Calculated properties

Within DLPNO-CCSD(T)/CBS//B3LYP-D4 plus ωB97M-V/SMD solvation with no outer waters, the formation of [WO$_2$(C$_6$H$_5$O$_3$)(OH)$_2$]⁻ from [WO$_3$(OH)]⁻ and C$_6$H$_6$O$_3$ in water (ligand, in any protonation state: maltolate) (remark: not checked against measurements, and ωB97M-V/SMD's mean absolute error on binding constants is 9.3 log units) is found to have a log10(K$_{eq}$) at T = 25 °C of 2.6. the aqueous equilibrium [TiO(H2O)5]²⁺ + C3H6O3 ⇌ [Ti(C3H5O3)(OH)(H2O)3]²⁺ + 2 H2O (ligand, in any protonation state: L-lactate) was studied in r2SCAN-D4/SMD//B3LYP-D4 with no outer waters (remark: not checked against measurements, and ωB97M-V/SMD's mean absolute error on binding constants is 9.3 log units), where its log10(K$_{eq}$) at T = 25 °C equals 2.0. the formation of [TeO(C$_2$HO$_4$)$_2$(OH)$_3$]⁻ from [TeO(C$_2$O$_4$)(OH)$_3$]⁻ and C$_2$H$_2$O$_4$ in water (ligand, in any protonation state: oxalate) was studied in ωB97M-V/SMD//B3LYP-D4 with no outer waters (remark: not checked against measurements, and ωB97M-V/SMD's mean absolute error on binding constants is 9.3 log units), where its log10(K$_{eq}$) at T = 25 °C equals -8.5 and its standard Gibbs energy of reaction (Δ$_r$G°) at 25 °C equals 48.8 kJ mol⁻¹. the aqueous equilibrium [TiO(H2O)5]²⁺ + C7H6O3 ⇌ [Ti(C7H5O3)(OH)(H2O)3]²⁺ + 2 H2O (ligand, in any protonation state: salicylate) was studied in ωB97M-V/SMD//B3LYP-D4 with 12 explicit outer waters (remark: not checked against measurements, and ωB97M-V/SMD's mean absolute error on binding constants is 2.5 log units), where its log10(K$_{eq}$) at T = 25 °C equals 3.9 and its standard Gibbs energy of reaction (Δ$_r$G°) at 25 °C equals -22.3 kJ mol⁻¹. the formation of [WO$_2$(C$_3$H$_4$O$_3$)(OH)(H$_2$O)]⁻ from [WO$_3$(OH)]⁻ and C$_3$H$_6$O$_3$ in water (ligand, in any protonation state: L-lactate) was studied in LC-ωPBE-D3(BJ)/SMD//B3LYP-D4 with no outer waters (remark: not checked against measurements, and ωB97M-V/SMD's mean absolute error on binding constants is 9.3 log units), where its log10(K$_{eq}$) at T = 25 °C equals 5.9. Within PBE0-D3(BJ)/SMD//B3LYP-D4 with 12 explicit outer waters, the aqueous equilibrium [Hf(OH)4(H2O)2] + C4H4O4 + H2O ⇌ [Hf(C4H2O4)(OH)2(H2O)5] (ligand, in any protonation state: maleate) (remark: not checked against measurements, and ωB97M-V/SMD's mean absolute error on binding constants is 2.5 log units) is found to have a log10(K$_{eq}$) at T = 25 °C of 5.7. the aqueous equilibrium [CrO2(OH)2] + C2H4O2 ⇌ [CrO3(C2H4O2)] + H2O (ligand, in any protonation state: acetate) was studied in ωB97M-V/C-PCM//B3LYP-D4 with no outer waters (remark: not checked against measurements, and ωB97M-V/SMD's mean absolute error on binding constants is 9.3 log units), where its log10(K$_{eq}$) at T = 25 °C equals -4.8. the aqueous speciation reaction [NbO(C$_2$H$_4$NO$_2$)(OH)$_2$(H$_2$O)] + C$_2$H$_5$NO$_2$ = [NbO(C$_2$H$_4$NO$_2$)(C$_2$H$_5$NO$_2$)(OH)$_2$] + H$_2$O (ligand, in any protonation state: glycinate) was studied in ωB97M-V/C-PCM//B3LYP-D4 with no outer waters (remark: not checked against measurements, and ωB97M-V/SMD's mean absolute error on binding constants is 9.3 log units), where its log10(K$_{eq}$) at T = 25 °C equals 2.7.